Simulation summary

* C$_{2}$HfTa (P4/mmm), (110) face, 9.0 Å thick: PET-OMAD-S (machine-learned potential) surface energy σ 1.8 J m-2
* Cd$_{2}$Pb$_{3}$S$_{3}$Te$_{2}$ (Cm), Pb$_{\mathrm{Cd}}$ (q = 0) (next to 6 Te), 30-atom supercell, elemental reference states: MACE-MPA-0 (machine-learned potential) E$_{f}$ 0.1 eV
* GeN$_{2}$OSi (Cc): MACE-MPA-0+D3(BJ) (machine-learned potential) volume per atom 13 Å³/atom
* GeSi$_{2}$ (C2/c), (001) face, H-passivated thin film, t = 12.9 Å: AM05 electron affinity 3.6 eV